First-principles data

DD-RSH-CAM run on Al3InP4 (P-43m), C_{Al}, an ordered alloy (remark: this method missed its lab check on levels) finished: zero-phonon transition energy for hole capture by the q = 0 defect = 1.66 eV, Franck–Condon relaxation energy on hole trapping by the 0 charge state = 0.94 eV, mean phonon energy E_ph for capture of a hole by the 0 charge state = 19 meV, lower limit of the Huang-Rhys parameter for hole capture at q = 0 = 50.6, classical activation barrier to radiationless hole capture at a centre of charge 0 = 0.14 eV, PL peak position for radiative hole capture by the 0 charge state = 0.72 eV
DD-RSH-CAM run on Zn7MgSe8 (F-43m), Ta_{Zn}, an ordered alloy, on the 4b site with 4 Se neighbours at a mean 2.47 Å finished: ZPL (e⁻ capture at q = +2) = 2.07 eV, Franck–Condon shift for electron capture at charge +2 = 0.30 eV, avg. phonon energy (e⁻ capture at q = +2) = 25 meV, lower limit on the Huang–Rhys factor for electron capture by a center of charge +2 = 11.9, classical nonradiative multiphonon (NMP) barrier for electron capture in charge state +2 = 2.60 eV, free-to-bound emission peak (radiative electron capture, initial q = +2) = 1.77 eV
r2SCAN with HSE06 band edges run on ZnMgO2 (Pmc21), Ce_{Mg}, an ordered alloy (remark: an unsure finite-size correction; not checked against measurements) finished: zero-phonon transition energy for hole capture by the q = +1 defect = 2.10 eV, Franck–Condon relaxation energy on hole trapping by the +1 charge state = 0.76 eV, mean phonon energy E_ph for capture of a hole by the +1 charge state = 64 meV, lower limit of the Huang-Rhys parameter for hole capture at q = +1 = 11.9, classical activation barrier to radiationless hole capture at a centre of charge +1 = 0.58 eV, emission FWHM at 300 K for hole capture in charge state +1 = 0.57 eV
HSE06 hybrid DFT run on Al4Sb3As (P-43m), Ta_{i}, an ordered alloy (remark: a lower state may be missing; this method missed its lab check on levels) finished: zero-phonon transition energy for hole capture by the q = +1 defect = 0.81 eV, Franck–Condon relaxation energy on hole trapping by the +1 charge state = 0.12 eV, mean phonon energy E_ph for capture of a hole by the +1 charge state = 33 meV, lower limit of the Huang-Rhys parameter for hole capture at q = +1 = 3.6, classical activation barrier to radiationless hole capture at a centre of charge +1 = 1.00 eV, PL peak position for radiative hole capture by the +1 charge state = 0.69 eV
r2SCAN with HSE06 band edges run on AlGa3P4 (P-43m), Ru_{Al}, an ordered alloy finished: ZPL (e⁻ capture at q = +1) = 1.16 eV, Franck–Condon shift for electron capture at charge +1 = 0.20 eV, avg. phonon energy (e⁻ capture at q = +1) = 30 meV, lower limit on the Huang–Rhys factor for electron capture by a center of charge +1 = 6.9, classical nonradiative multiphonon (NMP) barrier for electron capture in charge state +1 = 1.13 eV, PL FWHM (300 K, electron capture, initial charge +1) = 0.25 eV
r2SCAN with HSE06 band edges run on Al3GaP4 (P-43m), Ru_{Al}, an ordered alloy finished: zero-phonon transition energy for hole capture by the q = 0 defect = 1.16 eV, Franck–Condon relaxation energy on hole trapping by the 0 charge state = 0.20 eV, mean phonon energy E_ph for capture of a hole by the 0 charge state = 37 meV, lower limit of the Huang-Rhys parameter for hole capture at q = 0 = 5.5, classical activation barrier to radiationless hole capture at a centre of charge 0 = 1.14 eV, emission FWHM at 300 K for hole capture in charge state 0 = 0.26 eV
HSE06 hybrid DFT run on MgZnSe2 (P-4m2), interstitial O, an ordered alloy (remark: a lower state may be missing; this method missed its lab check on levels) finished: ZPL (e⁻ capture at q = +1) = 2.74 eV, Franck–Condon shift for electron capture at charge +1 = 0.59 eV, avg. phonon energy (e⁻ capture at q = +1) = 45 meV, lower limit on the Huang–Rhys factor for electron capture by a center of charge +1 = 13.2, classical nonradiative multiphonon (NMP) barrier for electron capture in charge state +1 = 1.97 eV, free-to-bound emission peak (radiative electron capture, initial q = +1) = 2.15 eV
DD-RSH-CAM run on cubic La2O3, Ar_{i} (remark: the carriers may be the host's own; a lower state may be missing; a charge may not be stable; the guest may have taken a host atom's site; this method missed its lab check on levels) finished: ZPL (e⁻ capture at q = +1) = 4.91 eV, Franck–Condon shift for electron capture at charge +1 = 2.29 eV, free-to-bound emission peak (radiative electron capture, initial q = +1) = 2.61 eV, PL FWHM (300 K, electron capture, initial charge +1) = 0.86 eV